r²SCAN+U run on CaMnCmTiO₆ (Pc, #7) finished: magnitude of the Mn quadrupole coupling constant = 43.9 MHz, highest nuclear quadrupole resonance frequency of manganese = 12.4 MHz, principal component of the electric field gradient at the titanium site = -3.99 ×10²¹ V/m², EFG asymmetry parameter η at the Ti site = 0.38, magnitude of the Ti quadrupole coupling constant = 23.8 MHz, highest nuclear quadrupole resonance frequency of titanium = 5.04 MHz
r²SCAN+rVV10 run on C₁₂H₈Br₂N₄Ni (Fdd2, #43) finished: magnitude of the Br quadrupole coupling constant = 136 MHz, highest nuclear quadrupole resonance frequency of bromine = 68.9 MHz
r²SCAN+rVV10 run on CsKIn2Cl4 (P2/m) finished: magnitude of the K quadrupole coupling constant = 0.692 MHz, highest nuclear quadrupole resonance frequency of potassium = 0.384 MHz
r2SCAN meta-GGA run on Ba2CuSbO6 (I4/mmm) finished: magnitude of the Cu quadrupole coupling constant = 94.9 MHz, highest nuclear quadrupole resonance frequency of copper = 47.5 MHz, principal component of the electric field gradient at the antimony site = -21.7 ×10²¹ V/m², EFG asymmetry parameter η at the Sb site = 0.00, magnitude of the Sb quadrupole coupling constant = 285 MHz, highest nuclear quadrupole resonance frequency of antimony = 85.5 MHz
r²SCAN+rVV10 run on BaSr3I8 (R-3m) finished: magnitude of the Sr quadrupole coupling constant = 13.0 MHz, highest nuclear quadrupole resonance frequency of strontium = 2.15 MHz
r2SCAN meta-GGA run on Ta₄NbMn (P4/mmm, #123) finished: magnitude of the Mn quadrupole coupling constant = 24.1 MHz, highest nuclear quadrupole resonance frequency of manganese = 7.22 MHz
r²SCAN+rVV10 run on C7H11KO9S (P-1) finished: magnitude of the S quadrupole coupling constant = 3.25 MHz, highest nuclear quadrupole resonance frequency of sulfur = 1.84 MHz
r²SCAN+U run on TbNi(SO₄)(OH)₃ (Pnma, #62) finished: magnitude of the S quadrupole coupling constant = 1.72 MHz, highest nuclear quadrupole resonance frequency of sulfur = 0.878 MHz
r2SCAN meta-GGA run on TbNiAl₂ (Cmcm, #63) finished: magnitude of the Al quadrupole coupling constant = 7.83 MHz, highest nuclear quadrupole resonance frequency of aluminum = 2.34 MHz
r2SCAN meta-GGA run on TaNbO₅ (Cc, #9) finished: magnitude of the Nb quadrupole coupling constant = 127 MHz, highest nuclear quadrupole resonance frequency of niobium = 21.0 MHz
r2SCAN meta-GGA run on RbNaNiAs2 (Cmcm) finished: magnitude of the Na quadrupole coupling constant = 1.41 MHz, highest nuclear quadrupole resonance frequency of sodium = 0.764 MHz, principal component of the electric field gradient at the nickel site = -5.56 ×10²¹ V/m², EFG asymmetry parameter η at the Ni site = 0.12, magnitude of the Ni quadrupole coupling constant = 21.8 MHz, highest nuclear quadrupole resonance frequency of nickel = 10.9 MHz
r2SCAN meta-GGA run on Mn₂NbGa (P4/mmm, #123) finished: magnitude of the Nb quadrupole coupling constant = 33.3 MHz, highest nuclear quadrupole resonance frequency of niobium = 5.55 MHz, principal component of the electric field gradient at the gallium site = -7.66 ×10²¹ V/m², EFG asymmetry parameter η at the Ga site = 0.00, magnitude of the Ga quadrupole coupling constant = 31.7 MHz, highest nuclear quadrupole resonance frequency of gallium = 15.8 MHz
r2SCAN meta-GGA run on BiBO3 (P2/c) finished: magnitude of the B quadrupole coupling constant = 3.03 MHz, highest nuclear quadrupole resonance frequency of boron = 1.53 MHz
r2SCAN meta-GGA run on La₂Pt₃Zn₄In (P4̄m2, #115) finished: magnitude of the In quadrupole coupling constant = 107 MHz, highest nuclear quadrupole resonance frequency of indium = 17.8 MHz
r²SCAN+rVV10 run on CuVO₄ (Imma, #74) finished: magnitude of the V quadrupole coupling constant = 7.17 MHz, highest nuclear quadrupole resonance frequency of vanadium = 1.53 MHz
r2SCAN meta-GGA run on MgZrPd4Zn2 (P4/mmm) finished: magnitude of the Zr quadrupole coupling constant = 14.6 MHz, highest nuclear quadrupole resonance frequency of zirconium = 4.38 MHz, principal component of the electric field gradient at the palladium site = 5.20 ×10²¹ V/m², EFG asymmetry parameter η at the Pd site = 0.18, magnitude of the Pd quadrupole coupling constant = 82.9 MHz, highest nuclear quadrupole resonance frequency of palladium = 24.7 MHz
r2SCAN meta-GGA run on Fe₂CoRuP₂ (Pmc2₁, #26) finished: magnitude of the Ru quadrupole coupling constant = 56.5 MHz, highest nuclear quadrupole resonance frequency of ruthenium = 16.0 MHz
r²SCAN+rVV10 run on Cs₃LaBi₂S₆ (C2/m, #12) finished: magnitude of the Bi quadrupole coupling constant = 10.2 MHz, highest nuclear quadrupole resonance frequency of bismuth = 1.69 MHz
r2SCAN meta-GGA run on CaPt₅As (P4/mmm, #123) finished: magnitude of the As quadrupole coupling constant = 29.3 MHz, highest nuclear quadrupole resonance frequency of arsenic = 14.6 MHz
r²SCAN+rVV10 run on BaZn₂As₂ (Fddd, #70) finished: magnitude of the Zn quadrupole coupling constant = 2.55 MHz, highest nuclear quadrupole resonance frequency of zinc = 0.762 MHz, principal component of the electric field gradient at the arsenic site = -8.00 ×10²¹ V/m², EFG asymmetry parameter η at the As site = 0.03, magnitude of the As quadrupole coupling constant = 60.2 MHz, highest nuclear quadrupole resonance frequency of arsenic = 30.1 MHz
r2SCAN meta-GGA run on LaMn₂Ir₃ (P6/mmm, #191) finished: magnitude of the Mn quadrupole coupling constant = 40.2 MHz, highest nuclear quadrupole resonance frequency of manganese = 12.1 MHz
r2SCAN meta-GGA run on Y₃Mg₃CuAuAl (P6̄, #174) finished: magnitude of the Al quadrupole coupling constant = 4.39 MHz, highest nuclear quadrupole resonance frequency of aluminum = 1.32 MHz
r2SCAN meta-GGA run on LaCu₂Zn₄ (I4/mmm, #139) finished: magnitude of the Cu quadrupole coupling constant = 9.72 MHz, highest nuclear quadrupole resonance frequency of copper = 4.86 MHz, principal component of the electric field gradient at the zinc site = 3.33 ×10²¹ V/m², EFG asymmetry parameter η at the Zn site = 0.37, magnitude of the Zn quadrupole coupling constant = 9.83 MHz, highest nuclear quadrupole resonance frequency of zinc = 2.87 MHz
r²SCAN+U run on ZnInTiF₆ (C2/c, #15) finished: magnitude of the In quadrupole coupling constant = 35.5 MHz, highest nuclear quadrupole resonance frequency of indium = 5.85 MHz, principal component of the electric field gradient at the titanium site = 7.85 ×10²¹ V/m², EFG asymmetry parameter η at the Ti site = 0.70, magnitude of the Ti quadrupole coupling constant = 46.9 MHz, highest nuclear quadrupole resonance frequency of titanium = 9.52 MHz